First-principles data

Na<sub>3</sub>EuBi<sub>2</sub>S<sub>6</sub> in C2/m, monoclinic by DFT-r2SCAN (remark: without LO-TO splitting) → maximum zone-center phonon frequency (no LO-TO splitting) 249 cm-1
VRhSn in F-43m, cubic by B1WC → theoretical direct band gap 1.704 eV
Li3VSe4 in P-43m by DFT-HSE06 → E<sub>f</sub> -1.10 eV atom⁻¹
Ba2AgCuSb2 in P-6m2 by mBEEF → E<sub>f</sub> -0.87 eV atom⁻¹
K<sub>2</sub>Tl<sub>3</sub>InI<sub>6</sub> in C2, monoclinic by r²SCAN+SOC (remark: doubtful) → effective mass of electrons 0.56 m_0
CsBC in P6<sub>3</sub>/mmc, hexagonal by DFT-r2SCAN → ρ<sub>calc</sub> 5.680 g/cc, mean distance to the closest neighbouring atom 2.206 Å, lattice parameter a 3.072 Å, c-axis lattice parameter 11.14 Å, mean bond length between the Cs site and its 18 nearest neighbours 3.226 Å
lanthanum lutetium oxide in P-6m2, hexagonal by DFT-PBEsol → lowest zone-center optical phonon frequency (negative if imaginary) 83.29 cm-1, orientationally averaged electronic relative permittivity ε<sub>r</sub>,∞ 3.736, direction-averaged lattice contribution to the thermal conductivity at 300 K 11.16 W/m-K, phonon thermal conductivity perpendicular to the c-axis at 300 K 9.232 W/m-K, lattice thermal conductivity κ<sub>L</sub> along c at 300 K 15.01 W/m-K, mean κ<sub>lat</sub> of the monoisotopic crystal at T = 300 K 11.16 W/m-K
vacancy-ordered double perovskite Cs2PtBr6 in Fm-3m by PET-OMat-S (machine-learned potential) → average volume per atom 37.5 Å³/atom
ordered Sn<sub>0.9</sub>Si<sub>0.1</sub> in I-4, tetragonal by r²SCAN+SOC → E<sub>f</sub> 0.04 eV atom⁻¹
BaSrAuAs in F-43m, cubic by DFT-PBEsol → average volume per atom 28.5 Å³/atom
Na2ZrCl6 in R-3 by HSE06+D3 → lattice parameter a 6.874 Å, c-axis lattice parameter 17.55 Å, ρ<sub>calc</sub> 2.427 g/cc, mean distance to the closest neighbouring atom 2.544 Å; vs experiment: Na2ZrCl6 (P-3m1): density 2.34 g/cm³
ordered Ba<sub>0.5</sub>Sr<sub>0.5</sub> in Pm-3m, cubic by DFT-PBEsol → λ<sub>e</sub>-ph 0.187, electron mean free path (EMFP) at 300 K 14.16 nm
Au2ZnSiTe4 in I-4 by DFT-PBEsol → average volume per atom 28.6 Å³/atom
K<sub>2</sub>NaOI in P4/mmm, tetragonal by DFT-PBEsol → bulk elastic modulus 24 GPa
InNi<sub>2</sub>Si<sub>2</sub> in I4/mmm, tetragonal by DFT-PBEsol → E<sub>f</sub> -0.22 eV atom⁻¹
CsRbK<sub>4</sub>Te<sub>2</sub>H<sub>2</sub> in I4/mmm, tetragonal by revTPSS → E<sub>f</sub> -0.74 eV atom⁻¹
BaSc2S2Se2 in Cccm by DFT-r2SCAN (remark: without LO-TO splitting) → maximum zone-center phonon frequency (no LO-TO splitting) 383 cm-1
InAl<sub>2</sub>B<sub>2</sub>N<sub>5</sub> in Imm2, orthorhombic, +3% axial strain in the [001] direction by MACE-MPA-0+D3(BJ) (machine-learned potential) → lowest zone-center optical phonon frequency (negative if imaginary) 116.5 cm-1
Ge<sub>13</sub>C in I-4m2, tetragonal, (001)-plane biaxial strain: +2%, cell clamped out of plane by DFT-PBEsol → theoretical energy gap 0.00 eV
Sn<sub>3</sub>PbGe<sub>2</sub>Si<sub>2</sub> in C2, monoclinic by DFT-PBEsol → average volume per atom 28.1 Å³/atom
Pb<sub>5</sub>SnSe<sub>3</sub>Te<sub>3</sub> in P3m1, trigonal by GFN1-xTB (tight binding) → average volume per atom 27.2 Å³/atom
Hg<sub>6</sub>S<sub>3</sub>Se<sub>2</sub>Te in R3m, rhombohedral by PET-OMat-S (machine-learned potential) → average volume per atom 29.8 Å³/atom
Hf<sub>4</sub>Nb<sub>4</sub>AlIn in Cmmm, orthorhombic by PET-OMat-S (machine-learned potential) → E<sub>f</sub> -0.14 eV atom⁻¹
Mg<sub>4</sub>S<sub>2</sub>SeTe in Pm, monoclinic by DFT-PBEsol → average volume per atom 25.8 Å³/atom
magnesium selenide in P4<sub>2</sub>/mnm, tetragonal, applied [001]–[110] shear of +3.38% by DFT-r2SCAN → E<sub>strain</sub> 1.442 meV atom⁻¹, τ 0.504 GPa
Co3Pt in Pm-3m by AM05 → magnetic moment per atom 1.39 μB per atom
manganese(II) sulfide in I-4m2, tetragonal by PBEsol+DMFT → largest persistent d-electron local moment in the paramagnet 4.673 μB, largest instantaneous d-shell magnetic moment 4.707 μB
STe<sub>2</sub> in Fmmm, orthorhombic by r²SCAN+D3(BJ) → E<sub>f</sub> 0.18 eV atom⁻¹
Ti<sub>2</sub>PtIrCu<sub>2</sub>Al<sub>2</sub> in P-4m2, tetragonal by DFT (LDA) (remark: doubtful: it includes the strain energy of another functional's geometry) → E<sub>f</sub> -0.73 eV atom⁻¹
Rb<sub>3</sub>AgMg<sub>4</sub>Sb<sub>4</sub> in I4mm, tetragonal by PET-OMAD-S (machine-learned potential) → average volume per atom 31.9 Å³/atom
Ga2STe2 in Imm2, at 2 GPa by DFT-r2SCAN → lowest zone-center optical phonon frequency (negative if imaginary) 64.52 cm-1, orientationally averaged electronic relative permittivity ε<sub>r</sub>,∞ 8.186, long-wavelength index of refraction (isotropic average) 2.861
CaLiLuIn in F-43m, cubic by BEEF-vdW → elastic stiffness c44 36.80 GPa, ν<sub>H</sub> 0.218, isotropic aggregate V<sub>P</sub> 3.681 km s⁻¹, S-wave velocity of the polycrystalline material 2.210 km s⁻¹, Debye temperature derived from elastic moduli 243.7 K